First-principles data

Q: What does DFT (PBEsol) give for a Na substitutional on Ca (Na_Ca) in gamma-anhydrous calcium sulfate (No. 181) (1 in 6)?
A: The substitution energy is 5.5 eV.

Q: What does r2SCAN meta-GGA give for Se substituting for Te in Zn3S2Te (P3m1) (1 in 4)?
A: The lattice constant a is 3.960 Å, the lattice constant c is 9.702 Å, the mean distance from the doped site to its 4 nearest neighbours is 2.435 Å and the change in volume per atom is -2.107 %.

Q: What does r2SCAN+SOC give for the (010) surface of Sc2SbBi (Pbcm) (7.2 Å film)?
A: The electron affinity is 4.6 eV.

Q: What does DFT (PBEsol) give for a neutral missing F atom (v_F) (site 3 of 3) in Ruddlesden-Popper K₃Cu₂F₇ (24-atom cell, from the pure elements)?
A: The formation energy is 3.1 eV.

Q: What does EAM (force field) give for PtAu3Pd2Cu6 (I4mm) (remark: doubtful: it relaxed to a cell whose proportions differ from the given one's by over 8%)?
A: The transverse speed of sound in a polycrystal is 1.697 km/s and the elastic Debye temperature is 237.7 K.

Q: What does r2SCAN meta-GGA give for a neutral Mg antisite on the Sn site (Mg_Sn) in MgLaSn (No. 129) (24-atom cell)?
A: The density of states within about 0.4 eV of the Fermi level is 0.730 states/eV per atom.

Q: What does SG4 give for La₅Lu₃Si₈O₂₈ (No. 1)?
A: The hole mass (harmonic mean over directions) is 5.320 m_e.

Q: What does r2SCAN meta-GGA give for neutral interstitial Sb (Sbᵢ) in EuCuSb (No. 194) (24-atom cell) (remark: doubtful: the average over energy may be far from the value at the Fermi level itself, and can even change the other way)?
A: The density of states within about 0.4 eV of the Fermi level is 2.129 states/eV per atom and the spin polarisation near the Fermi level is 94.20 %.